Simulation summary

compound  symmetry  functional  hole mass (harmonic mean over directions) [m_e]
Al4PAs2Sb  Pmm2  PBE+D4  0.353